First-principles data

Q: What does r2SCAN meta-GGA give for RuSi (Pm-3m) (under a constant hydrostatic tension of 2 GPa, in tension along [100], other stresses relaxed, stress and strain counted from the hydrostatic state)?
A: The lowest phonon frequency (over a small supercell's wavevectors without the translations, negative if imaginary, at 5% tensile strain) is 2.87 THz and the lowest phonon frequency (over a small supercell's wavevectors without the translations, negative if imaginary, at 7.5% tensile strain) is 1.53 THz.

Task: estimate the r2SCAN meta-GGA result for Si3W5 (I4/mcm) (W5Si3-type structure, in shear on (110) along [001], other stresses relaxed).
Answer: lowest phonon frequency (of the zone-centre optical modes, negative if imaginary, at 24.5% shear strain) 0.83 THz

Q: What does r2SCAN meta-GGA give for BeTe (F-43m) (in shear on (111) along [1-10], other stresses relaxed)?
A: The lowest phonon frequency (over a small supercell's wavevectors without the translations, negative if imaginary, at 35% shear strain) is 1.83 THz.

Task: estimate the r2SCAN meta-GGA result for CZr (Fm-3m) (in tension along [110], other stresses relaxed) (remark: past the first instability in r2SCAN).
Answer: lowest phonon frequency (over a small supercell's wavevectors without the translations, negative if imaginary, at 15% tensile strain) -1.06 THz, lowest phonon frequency (over a small supercell's wavevectors without the translations, negative if imaginary, at 17.5% tensile strain) -3.79 THz, lowest phonon frequency (over a small supercell's wavevectors without the translations, negative if imaginary, at 20% tensile strain) -6.40 THz, lowest phonon frequency (over a small supercell's wavevectors without the translations, negative if imaginary, at 22.5% tensile strain) -7.88 THz and lowest phonon frequency (over a small supercell's wavevectors without the translations, negative if imaginary, at 25% tensile strain) -8.99 THz

Task: estimate the r2SCAN meta-GGA result for Pt (Fm-3m) (in tension along [111], other stresses relaxed) (remark: a lower, probably false magnetic state was set aside).
Answer: lowest phonon frequency (over a small supercell's wavevectors without the translations, negative if imaginary, at 2.5% tensile strain) 1.83 THz

Q: What does r2SCAN meta-GGA give for GeTe (R3m) (polar rhombohedral structure, in tension along [10-1-1], other stresses relaxed)?
A: The lowest phonon frequency (over a small supercell's wavevectors without the translations, negative if imaginary, at 8.8% tensile strain) is 0.88 THz.

Q: What does r2SCAN meta-GGA give for AlP (F-43m) (in shear on (111) along [1-10], other stresses relaxed)?
A: The lowest phonon frequency (over a small supercell's wavevectors without the translations, negative if imaginary, at 31.5% shear strain) is 3.07 THz.

Q: What does r2SCAN meta-GGA give for F2Sr (Fm-3m) (fluorite-type structure, in shear on (001) along [110], other stresses relaxed) (remark: past the first instability in r2SCAN)?
A: The lowest phonon frequency (over a small supercell's wavevectors without the translations, negative if imaginary, at 24.5% shear strain) is -1.46 THz.

Q: What does r2SCAN meta-GGA give for CdTe (F-43m) (in compression along [111], other stresses relaxed) (remark: past the first instability in r2SCAN)?
A: The lowest phonon frequency (over a small supercell's wavevectors without the translations, negative if imaginary, at 26% compressive strain) is -0.21 THz.

Q: What does DFT (PBEsol) give for Ni (Fm-3m) (in tension along [111], other stresses relaxed) (remark: past the first instability in PBEsol)?
A: The lowest phonon frequency (over a small supercell's wavevectors without the translations, negative if imaginary, at 15% tensile strain) is -1.39 THz, the lowest phonon frequency (over a small supercell's wavevectors without the translations, negative if imaginary, at 17.5% tensile strain) is -2.30 THz and the lowest phonon frequency (over a small supercell's wavevectors without the translations, negative if imaginary, at 20% tensile strain) is -2.88 THz.

Task: estimate the r2SCAN meta-GGA result for O2Zr (P21/c) (baddeleyite structure, axes a < b < c, β = 99°, in tension along [100], other stresses relaxed).
Answer: lowest phonon frequency (over a small supercell's wavevectors without the translations, negative if imaginary, at 11.9% tensile strain) 1.24 THz

Q: What does r2SCAN meta-GGA give for Al3Ta (I4/mmm) (D022 structure, under a constant hydrostatic pressure of 8 GPa, in tension along [100], other stresses relaxed, stress and strain counted from the hydrostatic state) (remark: past the first instability in r2SCAN)?
A: The lowest phonon frequency (over a small supercell's wavevectors without the translations, negative if imaginary, at 13.8% tensile strain) is -0.81 THz.

Task: estimate the r2SCAN meta-GGA result for AlNi (Pm-3m) (under a constant hydrostatic pressure of 8 GPa, in tension along [100], other stresses relaxed, stress and strain counted from the hydrostatic state) (remark: past the first instability in r2SCAN).
Answer: lowest phonon frequency (over a small supercell's wavevectors without the translations, negative if imaginary, at 37.5% tensile strain) 2.28 THz

Task: estimate the r2SCAN meta-GGA result for AsB (F-43m) (in uniaxial strain normal to (110), lateral lattice held).
Answer: lowest phonon frequency (over a small supercell's wavevectors without the translations, negative if imaginary, at 21% tensile strain) 3.68 THz

Q: What does r2SCAN meta-GGA give for Al2MgO4 (Fd-3m) (spinel structure, in tension along [110], other stresses relaxed)?
A: The lowest phonon frequency (over a small supercell's wavevectors without the translations, negative if imaginary, at 10% tensile strain) is 5.76 THz and the lowest phonon frequency (over a small supercell's wavevectors without the translations, negative if imaginary, at 15% tensile strain) is 2.26 THz.